Calculated properties

thermal ALD of Rh on Rh(111) from Rh(EtCp)(cod), then O2, then NH3, doses: 10 Pa for 2 s then 100 Pa for 10 s then 100 Pa for 10 s, with 5 s purges, cod: 1,5-cyclooctadiene | a mean-field microkinetic model on RPBE//rev-vdW-DF2 (worse than guessing on published processes) (remark: this model missed its lab check; depends on steps whose barriers are unknown; the model has no sink for the precursor's carbon, so any that stays limits growth; etching; that may be false, as this functional puts deposition too far uphill; the outcome rests on a by-product's vapour pressure, which is very unsure; etching may be this functional's error) | net Rh growth per cycle at 400 °C -1.5 atoms/nm²
thermal ALD of RhSi on Si-terminated MnP-type RhSi(011) (axes b < a < c) from Rh(Me-amd)(CO)2, then SiHCl3, then H2, doses: 10 Pa for 2 s then 100 Pa for 10 s then 100 Pa for 10 s, with 5 s purges, Me-amd: N,N'-dimethylacetamidinate | a mean-field microkinetic model on r2SCAN+rVV10//rev-vdW-DF2 (worse than guessing on published processes) (remark: this model missed its lab check; growth from the precursor alone may be false; the precursor already loosens a ligand as it lands; the model has no sink for the precursor's carbon, so any that stays limits growth; unlimited, CVD-like growth from an endless supply of gas, off the film's composition, with solid C favoured) | net Rh growth per cycle at 200 °C 0.56 atoms/nm² | net Si growth per cycle at 200 °C 0.28 atoms/nm² | net Rh growth per cycle at 300 °C 30 atoms/nm² | net Si growth per cycle at 300 °C 1.4 atoms/nm² | net Rh growth per cycle at 400 °C 1600 atoms/nm² | net Si growth per cycle at 400 °C 2.8 atoms/nm²